manganese iron phosphide MnFeP2 (Pmc2_1), (110) face; r²SCAN; work function 5.17 eV
HgSnBi2 (Pmmn), (001) surface; r²SCAN+rVV10; work function 4.32 eV